compound & system & method & remark & d$_{min}$(O_molecule–Al_surface) [Å] & d$_{min}$(H_molecule–O_surface) [Å] & maximum O-H bond strain in the molecule on adsorption [%] & Bader net charge of the adsorbate [e] \\
\hline
a-Al$_2$O$_3$ with a surface OH coverage of 7.2 per nm² & methanesulfonic acid adsorbed, 1.11 nm² supercell & r²SCAN+rVV10 & one patch of a glass that a learned potential made; the slab has a lower form & 1.93 & 1.39 & 11 & -0.10 \\